Calculated properties

Task: estimate the RPBE ΔSCF on r2SCAN+rVV10 geometries result for a C atom (in C8H10O2Ru; bonded to 3 C and Ru; one of 2 alike) of the adsorbed product of the step Ru(dmbd)(CO)3 → Ru(dmbd)(CO)2* + CO* (dmbd = 2,3-dimethylbutadiene) on bare TiN (100) substrate (coverage 0.86 per nm²) (remark: not checked against measurements; the product may have lower forms; a charge-transfer final state, so the main line may lie higher).
Answer: core-level C 1s binding-energy shift (relative to C bonded to 3 C and Ru in gaseous Ru(dmbd)(CO)3, after adding the adsorbate-free surface's work function) -3.28 eV

Q: What does PBEsol ΔSCF on r2SCAN+rVV10 geometries give for a C atom (bonded to 3 H and C) of intact adsorbed MeCHO on pristine cobalt (0001) substrate (coverage 1.19 per nm²) (remark: not checked against measurements)?
A: The core-level C 1s binding-energy shift (relative to C bonded to 3 H and C in gaseous MeCHO, after adding the adsorbate-free surface's work function) is -1.90 eV.

Q: What does r2SCAN ΔSCF on r2SCAN+rVV10 geometries give for a C atom (in CH3; bonded to 3 H, and to 3 Mo of the surface) of reacted SiMe2(NMe2)2 (split into C5H15N2Si (on Mo) and CH3 (on Mo)) on pristine molybdenum (110) substrate (coverage 0.89 per nm²) (remark: not checked against measurements; other products may be lower)?
A: The chemical shift of the carbon 1s binding energy relative to C with 3 H and one Si as neighbours in bis(dimethylamino)dimethylsilane vapour, with the surface's pre-adsorption work function added is -0.66 eV, the initial-state part of the C 1s shift (relative to C bonded to 3 H and Si in gaseous SiMe2(NMe2)2, after adding the adsorbate-free surface's work function) is 2.61 eV and the final-state (screening) part of the C 1s shift (relative to C bonded to 3 H and Si in gaseous SiMe2(NMe2)2, after adding the adsorbate-free surface's work function) is -3.27 eV.

Q: What does r2SCAN ΔSCF on r2SCAN+rVV10 geometries give for a C atom (in C6H15O3Si; bonded to 3 H and C; one of 3 alike) of the adsorbed product of the step O-H* + Si(OEt)4 → O-Si(OEt)3* + EtOH on amorphous InGaZnO<sub>4</sub> surface at a coverage of 6.9 OH per nm² (coverage 0.86 per nm²) (remark: not checked against measurements; one small patch, and a learned potential made the glass; the surface is metastable, as it has a lower form; the product may have lower forms)?
A: The core-level C 1s binding-energy shift (relative to C bonded to 3 H and C in gaseous Si(OEt)4) is -0.71 eV, the initial-state part of the C 1s shift (relative to C bonded to 3 H and C in gaseous Si(OEt)4) is 0.10 eV and the final-state (screening) part of the C 1s shift (relative to C bonded to 3 H and C in gaseous Si(OEt)4) is -0.81 eV.

Task: estimate the HSE06 ΔSCF on r2SCAN+rVV10 geometries result for a C atom (in C9H17N2Zr; bonded to 3 H and N; one of 4 alike) of the adsorbed product of the step O-H* + ZrCp(NMe2)3 → O-Zr(C5H5)(NMe2)2* + HNMe2 on monoclinic ZrO<sub>2</sub>(-111) hydroxylated to 4.5 bridged OH groups/nm² (coverage 0.75 per nm²) (remark: not checked against measurements; the product may have lower forms).
Answer: shift in C 1s binding energy from that of C bonded to 3 H and N in tris(dimethylamido)cyclopentadienylzirconium vapour -0.83 eV

Task: estimate the HSE06 ΔSCF on r2SCAN+rVV10 geometries result for a C atom (in C9H21O3Ti; bonded to 3 H and C; one of 6 alike) of the adsorbed product of the step N-H* + Ti(OiPr)4 → N-Ti(OiPr)3* + iPrOH on β-Si<sub>3</sub>N<sub>4</sub>(0001) slab terminated by 6.0 NH<sub>2</sub> and 6.0 NH per square nanometer of surface (coverage 0.67 per nm²) (remark: not checked against measurements; the product may have lower forms).
Answer: core-level C 1s binding-energy shift (relative to C bonded to 3 H and C in gaseous Ti(OiPr)4) -1.03 eV

Q: What does r2SCAN ΔSCF give for the N<sub>C</sub>–Vac<sub>Si</sub> pair in 4H-SiC (4H polytype, charge -3, on the Si site with 4 C at 1.88 to 1.89 Å and the C site with 4 Si at 1.88 to 1.90 Å, atom: C with 3 Si at 1.77 to 1.78 Å, 2.1 Å from the defect) (remark: such values missed their lab check)?
A: The C 1s core-level shift relative to the same site in the perfect crystal is -3.02 eV, the C 1s BE shift referenced to the mean over C sites in the pristine host is -3.04 eV, the C 1s initial-state CLS vs. the equivalent site in defect-free bulk is -2.87 eV and the final-state term of the C 1s CLS (referenced to the equivalent site in the defect-free bulk) is -0.15 eV.

Q: What does PBEsol ΔSCF on r2SCAN+rVV10 geometries give for a C atom (in C5H10O2; bonded to 3 H and C; one of 3 alike) of reacted tBuCOOH (turned into C6H13O2 (with CH3 from the slab, on Si)) on α-cristobalite SiO2(101) with 2.4 OSiMe3 and 2.4 OH per nm² (coverage 0.61 per nm²) (remark: not checked against measurements; one of several forms of this termination; other products may be lower)?
A: The core-level C 1s binding-energy shift (relative to C bonded to 3 H and C in gaseous tBuCOOH) is -0.87 eV.

Task: estimate the PBEsol ΔSCF on r2SCAN geometries result for C on N's site next to a vacancy of N in wurtzite AlN (P63mc) (charge 0, atom: C with 4 Al at 1.86 to 1.94 Å, part of the defect) (remark: such values missed their lab check).
Answer: C 1s core-level binding energy shift relative to substitutional C on the N site in charge state -1 0.75 eV

Task: estimate the HSE06 ΔSCF on r2SCAN+rVV10 geometries result for a C atom (in CH3; bonded to 3 H, and to O of the surface) of reacted CH2 (turned into CH3 (with H from the slab, on O)) on hydroxylated monoclinic HfO<sub>2</sub>(-111) surface (2.3 terminal OH/nm², 2.3 bridging OH/nm²) (coverage 0.76 per nm²) (remark: not checked against measurements; other products may be lower).
Answer: shift in C 1s core ionisation energy relative to carbon attached to 4 H in CH<sub>4</sub> gas 0.15 eV

Q: What does r2SCAN ΔSCF on r2SCAN+rVV10 geometries give for a C atom (in C4H12N, which has no bond to the surface; bonded to 2 H and 2 C; one of 2 alike) of reacted BuNH2 (turned into C4H12N (with H from the slab, with no bond to the surface)) on hydroxylated anatase TiO2(001), with 4.7 terminal OH per nm² (coverage 0.78 per nm²) (remark: not checked against measurements; the real surface's full reconstruction is left out; other products may be lower)?
A: The core-level C 1s binding-energy shift (relative to C bonded to 2 H and 2 C in gaseous BuNH2, 1.52 and 1.52 Å from its heavy neighbours) is 0.04 eV, the initial-state part of the C 1s shift (relative to C bonded to 2 H and 2 C in gaseous BuNH2, 1.52 and 1.52 Å from its heavy neighbours) is 1.04 eV and the final-state (screening) part of the C 1s shift (relative to C bonded to 2 H and 2 C in gaseous BuNH2, 1.52 and 1.52 Å from its heavy neighbours) is -1.00 eV.

Task: estimate the r2SCAN ΔSCF on r2SCAN+rVV10 geometries result for a C atom (in C13H17HfO; bonded to H, 2 C and Hf, and to Ru of the surface; one of 2 alike) of reacted Hf(MeCp)2Me(OMe) (split into C13H17HfO (on Ru) and CH3 (on Ru)) on pristine ruthenium (0001) substrate (coverage 0.63 per nm²) (remark: not checked against measurements; other products may be lower).
Answer: core-level C 1s binding-energy shift (relative to C bonded to H, 2 C and Hf in gaseous Hf(MeCp)2Me(OMe), 1.41, 1.42 and 2.54 Å from its heavy neighbours, after adding the adsorbate-free surface's work function) -0.09 eV, initial-state part of the C 1s shift (relative to C bonded to H, 2 C and Hf in gaseous Hf(MeCp)2Me(OMe), 1.41, 1.42 and 2.54 Å from its heavy neighbours, after adding the adsorbate-free surface's work function) 2.25 eV and final-state (screening) part of the C 1s shift (relative to C bonded to H, 2 C and Hf in gaseous Hf(MeCp)2Me(OMe), 1.41, 1.42 and 2.54 Å from its heavy neighbours, after adding the adsorbate-free surface's work function) -2.34 eV

Task: estimate the RPBE ΔSCF on r2SCAN+rVV10 geometries result for a C atom (bonded to 3 H and C; 3.3 Å above the adsorbate-free surface's top heavy atom; one of 3 alike) of intact adsorbed Si(OEt)4 on bare RuAl (110) substrate (coverage 1.00 per nm²) (remark: not checked against measurements; at best metastable, as a reacted form is lower).
Answer: core-level C 1s binding-energy shift (relative to C bonded to 3 H and C in gaseous Si(OEt)4, after adding the adsorbate-free surface's work function) -1.00 eV

Task: estimate the RPBE ΔSCF on r2SCAN+rVV10 geometries result for a C atom (bonded to 3 H and Al, and to Ta of the surface; one of 2 alike) of intact adsorbed AlMe3 on clean cubic TaN(100) in a distorted geometry (coverage 0.65 per nm²) (remark: not checked against measurements; the thin slab distorts; the surface is metastable, as it has a lower form; the slab is probably too thin, so it may be 0.4 eV off).
Answer: C 1s core-level shift with respect to C bound to 3 H and Al in gaseous TMA, after addition of the adsorbate-free surface work function -1.59 eV

Q: What does r2SCAN ΔSCF on r2SCAN+rVV10 geometries give for a C atom (in C4H9O; bonded to 2 H, O and C) of reacted butanal (turned into C4H9O (with H from the slab, on Si)) on Si(100)-(2×1) with two H atoms per dimer, one at each end (coverage 0.85 per nm²) (remark: not checked against measurements; other products may be lower)?
A: The core-level C 1s binding-energy shift (relative to C bonded to H, O and C in gaseous butanal) is -2.94 eV, the initial-state part of the C 1s shift (relative to C bonded to H, O and C in gaseous butanal) is -0.78 eV and the final-state (screening) part of the C 1s shift (relative to C bonded to H, O and C in gaseous butanal) is -2.16 eV.

Task: estimate the HSE06 ΔSCF on r2SCAN+rVV10 geometries result for a C atom (in C5H9O2; bonded to H and 2 C) of reacted acetylacetone (enol) (turned into C5H9O2 (with H from the slab, on Si)) on Si0.5Ge0.5(100)-(2×1), with one H on each dimer atom (coverage 0.82 per nm²) (remark: not checked against measurements; one random arrangement of the alloy; other products may be lower).
Answer: C 1s XPS chemical shift vs. C bonded to H and 2 C in the free acetylacetone (Hacac) molecule -1.79 eV

Q: What does r2SCAN ΔSCF on r2SCAN+rVV10 geometries give for a C atom (in C5MoO5; bonded to O, and to O and Ir of the surface) of reacted Mo(CO)6 (split into C5MoO5 (on Ir and O) and CO (on Ir)) on Ir(111), with a quarter layer of O in fcc hollows (2×2) (coverage 0.98 per nm²) (remark: not checked against measurements; other products may be lower)?
A: The C 1s core-level shift (work function of the adsorbate-free surface added) with respect to C bound to O and Mo in gaseous molybdenum hexacarbonyl is -0.97 eV, the initial-state part of the C 1s shift (relative to C bonded to O and Mo in gaseous hexacarbonylmolybdenum, after adding the adsorbate-free surface's work function) is 1.51 eV and the final-state (screening) part of the C 1s shift (relative to C bonded to O and Mo in gaseous hexacarbonylmolybdenum, after adding the adsorbate-free surface's work function) is -2.48 eV.

Q: What does PBEsol ΔSCF on r2SCAN+rVV10 geometries give for a C atom (in C2H6N; bonded to 3 H and N; one of 2 alike) of reacted SiMe2(NMe2)2 (split into C4H12NSi (on Al and O) and C2H6N (on Al)) on bare α-Al<sub>2</sub>O<sub>3</sub> (0001) substrate (coverage 0.73 per nm²) (remark: not checked against measurements; other products may be lower)?
A: The C 1s BE shift referenced to C attached to 3 H and one N in BDMADMS vapor is -1.10 eV.

Q: What does HSE06 ΔSCF on r2SCAN+rVV10 geometries give for a C atom (bonded to 3 H and C) of intact adsorbed acetic acid on bare GaAs(110) (coverage 0.74 per nm²) (remark: not checked against measurements)?
A: The C 1s core-level shift with respect to C bound to 3 H and another C in gaseous AcOH is -0.70 eV.

Q: What does RPBE ΔSCF on r2SCAN+rVV10 geometries give for a C atom (bonded to 3 H and C) of intact adsorbed BuSH on pristine copper (111) substrate (coverage 1.14 per nm²) (remark: not checked against measurements; the hole is probably overscreened in this small cell)?
A: The core-level C 1s binding-energy shift (relative to C bonded to 3 H and C in gaseous BuSH, after adding the adsorbate-free surface's work function) is -1.12 eV.

Q: What does HSE06 ΔSCF give for a C atom (bonded to 1 C at 1.30 Å and 2 Si at 1.83 Å; bonded to the added C; 6.1 Å into the 4H-SiC from the interface at the C face (000-1) of 4H-SiC) at interstitial C (charge +1; spin moment 1 μB; 5.3 Å into the 4H-SiC from the interface at the C face (000-1) of 4H-SiC) in a stack of SiO<sub>2</sub> on the (0001) and (000-1) surfaces of 4H-SiC (remark: atoms' shifts narrowly missed their lab check; one small model of the interface; the mean of any spin-split line; includes a move of the unpaired electrons, which photoemission may not show)?
A: The shift in the carbon 1s core-electron binding energy from its mean inside the pristine 4H-SiC is 1.16 eV.

Q: What does RPBE ΔSCF on r2SCAN+rVV10 geometries give for a C atom (bonded to 3 H and O) of intact adsorbed SiMe3(OMe) on bare W(110) (coverage 0.88 per nm²) (remark: not checked against measurements)?
A: The core-level C 1s binding-energy shift (relative to C bonded to 3 H and O in gaseous SiMe3(OMe), after adding the adsorbate-free surface's work function) is -1.00 eV.